DFT results

[r2SCAN] tetragonal YPt2Ge2 (yttrium platinum germanide) [P4/nmm, no. 129] (remark: In frozen waves, with the same functional and other k-points, the mode nearest to the one at 153 cm⁻¹ lies at 163, so that frequency is doubtful): percent change of axes for 1 percent of volume (a) = 0.42, percent change of axes for 1 percent of volume (c) = 0.15
[r2SCAN] orthorhombic CoGe (cobalt germanide) [Pnma, no. 62]: percent change of axes for 1 percent of volume (a) = 0.22, percent change of axes for 1 percent of volume (b) = 0.49, percent change of axes for 1 percent of volume (c) = 0.29